[TM] Ti5Co3 (P6_3/mcm), Ti_Co[0] defect, 32 atoms/cell: average DOS within approximately ±0.4 eV of the Fermi level = 1.114 states/eV per atom
[r²SCAN] ruthenia (Pa-3), Sc_Ru defect, on 1 of 8 sublattice sites: average DOS within approximately ±0.4 eV of the Fermi level = 0.547 states/eV per atom
[rev-vdW-DF2] Y2CuNi3Ge4 (P-4m2), Pb substituting for Ge (site 2 of 3), 1 in 12 (remark: doubtful: it includes the strain energy of another functional's geometry): energy of substitution = 2.0 eV
[HISS] La3Pt2CuIn3(10-10) (P-62m), film thickness 6.7 Å (remark: doubtful: it includes the strain energy of another functional's geometry): specific surface energy = 1.2 J/m^2
[GGA-PBEsol] Hf2Sn2S5Se3 (Pm), neutral Se vacancy (site 3 of 3), 24-atom cell (remark: doubtful: the moment doesn't fit the electron count, so bands are partly filled on this k-mesh): total spin moment per cell = 1.332 μB, maximum local spin moment = 0.444 μB
[PET-OMat-S (machine-learned potential)] Fe6Co5Pd (P-3m1), Au substituting for Co (site 3 of 3), 1 in 15: energy of substitution = 1.1 eV
[PET-OMat-S+D3(BJ) (machine-learned potential)] MgCd4S3Te2 (I-4m2): volume = 28 Å³ per atom
[r²SCAN] ordered Hg0.5Zn0.5Se (Pmn2_1): Voigt–Reuss–Hill shear modulus = 20.27 GPa, E_Hill = 54.26 GPa, ν_VRH = 0.339, longitudinal sound velocity vl (polycrystalline) = 3.494 km s⁻¹, polycrystalline shear wave velocity = 1.726 km s⁻¹, Debye temperature from elastic constants = 195.1 K
[GGA-PBEsol] MgCN2 (I-42d), (110) surface, 6.3 Å film: CBM depth below vacuum = 2.2 eV
[r2SCAN+SOC] Pt2AgGa2 (P4/mbm), Pt_Ag[0] defect, 30-atom simulation cell, with respect to the elemental phases (remark: doubtful: it includes the strain energy of another functional's geometry): E_f = 0.1 eV
[GGA-PBEsol] Ti3VN4 (Pm-3m): average DOS within approximately ±0.4 eV of the Fermi level = 0.539 states/eV per atom, spin polarisation in the vicinity of the Fermi level = 13.31 %, Voigt–Reuss–Hill shear modulus = 202.8 GPa, E_Hill = 498.8 GPa, frequency of the highest optical mode at Γ in the computed cell = 578.5 1/cm, maximum local spin moment = 0.533 μB
[r²SCAN] BeAg2SiTeSe3 (P1): average electron effective mass = 0.17 mₑ